{"formula": "LaPdAgAl2", "sg": "P4/nmm", "xc": "r2SCAN", "wavelength at the reflectance minimum [nm]": 390, "R at the reflectance dip [%]": 30}
{"formula": "Er2Os3Ga10", "sg": "P4/mbm, tetragonal", "xc": "r2SCAN", "wavelength at the reflectance minimum [nm]": 660, "R at the reflectance dip [%]": 45}
{"formula": "Sc3AuSi3", "sg": "C2/m, monoclinic", "xc": "r2SCAN", "wavelength at the reflectance minimum [nm]": 740, "R at the reflectance dip [%]": 44}
{"formula": "Rh6PdPt", "sg": "P4/mmm", "xc": "r2SCAN", "wavelength at the reflectance minimum [nm]": 420, "R at the reflectance dip [%]": 76}
{"formula": "La3FeSb", "sg": "Pm-3m", "xc": "r²SCAN+rVV10", "wavelength at the reflectance minimum [nm]": 720, "R at the reflectance dip [%]": 43}
{"formula": "Sc6Rh5Sn", "sg": "Immm, orthorhombic", "xc": "r2SCAN", "wavelength at the reflectance minimum [nm]": 490, "R at the reflectance dip [%]": 30}
{"formula": "CeCm4O10", "sg": "I4/mmm, tetragonal", "xc": "r2SCAN", "wavelength at the reflectance minimum [nm]": 440, "R at the reflectance dip [%]": 16}
{"formula": "CaLaNiO4", "sg": "I4mm", "xc": "r²SCAN+U", "wavelength at the reflectance minimum [nm]": 570, "R at the reflectance dip [%]": 9}
{"formula": "BaRh2Sn", "sg": "P63/mmc", "xc": "r2SCAN", "wavelength at the reflectance minimum [nm]": 490, "R at the reflectance dip [%]": 44}
{"formula": "LaAuGa3", "sg": "Cmcm, orthorhombic", "xc": "r2SCAN", "wavelength at the reflectance minimum [nm]": 460, "R at the reflectance dip [%]": 53}
{"formula": "Mg2NbRh3", "sg": "P4/mmm, tetragonal", "xc": "r2SCAN", "wavelength at the reflectance minimum [nm]": 600, "R at the reflectance dip [%]": 49}
{"formula": "Hf2RhAu", "sg": "P4/mmm, tetragonal", "xc": "r2SCAN", "wavelength at the reflectance minimum [nm]": 440, "R at the reflectance dip [%]": 27}
{"formula": "CaMgAg4Zn2", "sg": "R-3m, rhombohedral", "xc": "r2SCAN", "wavelength at the reflectance minimum [nm]": 440, "R at the reflectance dip [%]": 47}
{"formula": "MoFe4Cu", "sg": "F-43m, cubic", "xc": "r2SCAN", "wavelength at the reflectance minimum [nm]": 560, "R at the reflectance dip [%]": 56}
{"formula": "Ba5Pd2Ag", "sg": "I4/mcm, tetragonal", "xc": "r2SCAN", "wavelength at the reflectance minimum [nm]": 420, "R at the reflectance dip [%]": 36}
{"formula": "SrCaLa2S4", "sg": "P2/m, monoclinic", "xc": "r²SCAN+rVV10", "wavelength at the reflectance minimum [nm]": 650, "R at the reflectance dip [%]": 8}